r²SCAN + T-matrix and Boltzmann transport gives Mo on the Al site (MoAl) in AlN (q = -1, S = 4/2, n_def = 1×10²⁰ cm⁻³, without phonon–carrier scattering, orientational average) (remark: this method missed its lab check on dopants that give free carriers; the defect's scattering is probably a little low; leaves out scattering by the defect's spin or reorientation; rough, as an atom is too loosely held to be harmonic) a lattice thermal conductivity κL at 300 K including only the force-constant perturbation of the defect of 125 W/(m·K). r²SCAN+rVV10 gives V_S + F near the interface of amorphous HfO2 on single-layer MoS2 (1.5 Å inside the MoS2 monolayer, measured from interface 1) (remark: one site in one model; a nearby site is lower; a lower state of another sort isn't counted; a broken-symmetry spin state; not checked against measurements) a binding energy (positive if bound) relative to interstitial F 0.3 Å into the monolayer MoS2 (Fermi level at the CBM of monolayer MoS2) of -0.92 eV.